When IrNiP (space group No. 129) is calculated with PBEsol, the density ρ is 13.08 g/cc, the avg. NN distance r<sub>NN</sub> is 2.252 Å, the lattice constant a is 3.505 Å, the unit-cell edge length c is 5.825 Å and the average first-shell bond length around the Ir site is 2.246 Å. We ran r2SCAN on GaPt<sub>2</sub>RhSc<sub>4</sub> (space group No. 166) and found that its density ρ is 8.674 g/cc, its avg. NN distance r<sub>NN</sub> is 2.807 Å, its lattice constant a is 4.643 Å, its unit-cell edge length c is 22.85 Å and its mean distance between the platinum site and the 14 closest atoms is 3.036 Å. When Ag<sub>3</sub>Ge (space group No. 194) is calculated with r2SCAN, the density ρ is 9.472 g/cc, the avg. NN distance r<sub>NN</sub> is 2.884 Å, the lattice constant a is 5.855 Å, the unit-cell edge length c is 4.680 Å and the mean distance between the silver site and the 12 closest atoms is 2.907 Å. When Co<sub>3</sub>CuTa<sub>2</sub> (space group No. 166) is calculated with r2SCAN, the density ρ is 13.25 g/cc, the avg. NN distance r<sub>NN</sub> is 2.480 Å, the lattice constant a is 4.784 Å, the unit-cell edge length c is 11.42 Å and the mean distance between the tantalum site and the 16 closest atoms is 2.812 Å. We ran r2SCAN on Ca<sub>2</sub>O<sub>3</sub>Zn (space group No. 71) and found that its density ρ is 4.334 g/cc, its avg. NN distance r<sub>NN</sub> is 2.240 Å, its lattice constant a is 3.251 Å, its length of lattice vector b is 4.703 Å, its unit-cell edge length c is 9.702 Å and its mean distance between the zinc site and the 6 closest atoms is 2.251 Å. We ran PBEsol on Fe<sub>3</sub>Ta (space group No. 221) and found that its density ρ is 12.13 g/cc, its avg. NN distance r<sub>NN</sub> is 2.564 Å, its lattice constant a is 3.627 Å and its mean distance between the tantalum site and the 12 closest atoms is 2.564 Å. We ran HSE06 on NbS<sub>4</sub>Y (space group No. 88) and found that its density ρ is 3.781 g/cc, its avg. NN distance r<sub>NN</sub> is 2.374 Å, its lattice constant a is 6.257 Å, its unit-cell edge length c is 13.91 Å and its average first-shell bond length around the S site is 2.284 Å. When La2LuAg (space group I4/mmm) is calculated with PBEsol, the density ρ is 8.303 g/cc, the avg. NN distance r<sub>NN</sub> is 3.186 Å, the lattice constant a is 5.170 Å, the unit-cell edge length c is 16.78 Å and the mean distance between the lutetium site and the 4 closest atoms is 3.041 Å. When ordered Ta<sub>0.5</sub>Nb<sub>0.5</sub> (space group No. 25) is calculated with r2SCAN, the density ρ is 12.61 g/cc, the avg. NN distance r<sub>NN</sub> is 2.858 Å, the lattice constant a is 4.664 Å, the length of lattice vector b is 4.671 Å and the unit-cell edge length c is 6.619 Å. We ran r2SCAN on Al3NiCu2 (space group P4mm) and found that its density ρ is 5.846 g/cc, its avg. NN distance r<sub>NN</sub> is 2.490 Å, its lattice constant a is 3.038 Å, its unit-cell edge length c is 8.209 Å and its mean distance between the aluminum site and the 12 closest atoms is 2.677 Å. We ran PBEsol on AgIrNiRh (space group No. 35) and found that its density ρ is 13.74 g/cc, its avg. NN distance r<sub>NN</sub> is 2.520 Å, its lattice constant a is 2.713 Å, its length of lattice vector b is 4.556 Å, its unit-cell edge length c is 9.028 Å and its mean distance between the iridium site and the 12 closest atoms is 2.733 Å. We ran r2SCAN+rVV10 on SSe<sub>5</sub>TiZr<sub>2</sub> (space group No. 156) and found that its density ρ is 5.038 g/cc, its avg. NN distance r<sub>NN</sub> is 2.621 Å, its lattice constant a is 3.700 Å, its unit-cell edge length c is 18.27 Å and its mean distance between the zirconium site and the 6 closest atoms is 2.649 Å. When Zr4AsP3 (space group Pm-3m) is calculated with PBEsol, the density ρ is 6.017 g/cc, the avg. NN distance r<sub>NN</sub> is 2.639 Å, the lattice constant a is 5.278 Å and the mean distance between the zirconium site and the 6 closest atoms is 2.639 Å. When AuFePd<sub>6</sub> (space group No. 123) is calculated with PBEsol, the density ρ is 12.69 g/cc, the avg. NN distance r<sub>NN</sub> is 2.696 Å, the lattice constant a is 3.880 Å, the unit-cell edge length c is 7.748 Å and the mean distance between the gold site and the 12 closest atoms is 2.784 Å. When Be<sub>4</sub>CdTe<sub>5</sub> (space group No. 156) is calculated with r2SCAN, the density ρ is 5.230 g/cc, the avg. NN distance r<sub>NN</sub> is 2.485 Å, the lattice constant a is 4.095 Å, the unit-cell edge length c is 34.39 Å and the mean distance between the beryllium site and the 4 closest atoms is 2.485 Å. When FeMn (space group No. 65) is calculated with PBEsol (remark: doubtful), the density ρ is 8.830 g/cc, the avg. NN distance r<sub>NN</sub> is 2.435 Å, the lattice constant a is 3.468 Å, the length of lattice vector b is 10.38 Å, the unit-cell edge length c is 3.473 Å and the mean distance between the iron site and the 12 closest atoms is 2.451 Å. We ran r2SCAN on Zn2SnPbAs2Sb2 (space group Ama2) and found that its density ρ is 6.083 g/cc, its avg. NN distance r<sub>NN</sub> is 2.570 Å, its lattice constant a is 8.646 Å, its length of lattice vector b is 8.687 Å and its unit-cell edge length c is 12.36 Å. We ran r2SCAN on Al<sub>7</sub>N<sub>3</sub>P<sub>2</sub>Sb<sub>2</sub> (space group No. 8) and found that its density ρ is 3.746 g/cc, its avg. NN distance r<sub>NN</sub> is 2.095 Å, its lattice constant a is 26.35 Å, its length of lattice vector b is 3.534 Å, its unit-cell edge length c is 5.207 Å and its β angle of the conventional unit cell is 101.2 °. When BaLiLuS<sub>2</sub>Te (space group No. 63) is calculated with r2SCAN, the density ρ is 5.200 g/cc, the avg. NN distance r<sub>NN</sub> is 2.613 Å, the lattice constant a is 4.111 Å, the length of lattice vector b is 14.45 Å, the unit-cell edge length c is 10.98 Å and the mean distance between the lithium site and the 4 closest atoms is 2.491 Å. We ran r2SCAN on CP<sub>2</sub>Si (space group No. 4) and found that its density ρ is 2.939 g/cc, its avg. NN distance r<sub>NN</sub> is 1.871 Å, its lattice constant a is 6.657 Å, its length of lattice vector b is 5.605 Å, its unit-cell edge length c is 6.928 Å and its β angle of the conventional unit cell is 116.8 °. We ran r2SCAN on Zr6CSn (space group R-3) and found that its density ρ is 6.692 g/cc, its avg. NN distance r<sub>NN</sub> is 2.380 Å, its lattice constant a is 8.692 Å, its unit-cell edge length c is 7.714 Å and its mean distance between the tin site and the 12 closest atoms is 3.210 Å. We ran r2SCAN on CrSe (space group Cmcm) and found that its density ρ is 5.642 g/cc, its avg. NN distance r<sub>NN</sub> is 2.679 Å, its lattice constant a is 3.783 Å, its length of lattice vector b is 6.544 Å, its unit-cell edge length c is 6.227 Å and its mean distance between the chromium site and the 8 closest atoms is 2.789 Å. Experiment gives CrSe (hexagonal, P63/mmc) a density of 6.1 g/cm³ (298 K). When CsNa2NbSe4 (space group I-42m) is calculated with PBEsol, the density ρ is 3.776 g/cc, the avg. NN distance r<sub>NN</sub> is 2.682 Å, the lattice constant a is 7.558 Å, the unit-cell edge length c is 9.050 Å and the mean distance between the niobium site and the 4 closest atoms is 2.401 Å. We ran r2SCAN on CaRuO3 (space group P63/mmc) and found that its density ρ is 5.281 g/cc, its avg. NN distance r<sub>NN</sub> is 2.065 Å, its lattice constant a is 5.510 Å, its unit-cell edge length c is 13.57 Å and its mean distance between the calcium site and the 12 closest atoms is 2.768 Å.